Calculated properties

Task: estimate the r²SCAN result for Er3 Pd8 Sb4 (111) in No. 225.
Answer: specific surface energy 1.2 J m⁻²

Q: What does r²SCAN give for Ni2 Sn1 Tb2 (112) in No. 71 (no spin)?
A: The specific surface energy is 1.1 J m⁻².